DFT results

Crystal & Case & Theory & Remark & Solution energy at the lowest site (from the free gas, negative if bound, median over 5 cells) [eV] & Solution energy at the lowest site with zero-point energy (from the free gas, negative if bound, median over 5 cells) [eV] \\
\hline
a-SiO$_{2}$ (normal density, bond-switching model) & one NO molecule & r2SCAN+rVV10 & not checked against measurements; the glass is a bond-switching model; the search can miss sites where the gas takes an electron or reacts & -0.36 & -0.33 \\